Compound	System	Method	Remark	C_Q (e²qQ/h) of ⁷¹Ga [MHz]	EFG tensor asymmetry
amorphous InGaZnO4 (cooled at 270 K/ps)	Ga atom (bonded to 4 O; 3.48 Å from the defect) at an O vacancy holding one H (charge -1; as H on metal; the missing O was bonded to 2 In and 2 Zn; nearest metals Zn at 1.8 Å, In at 2.1 Å, Zn at 2.1 Å, In at 2.4 Å and Ga at 3.3 Å)	DFT (r2SCAN)	such values missed their lab check; a learned potential made the glass; it may ionize in a larger cell; metals trap two of the electrons, and in HSE06 such forms are almost never as stable as charge +1; the sign means little, as η is near 1	-11.7	0.94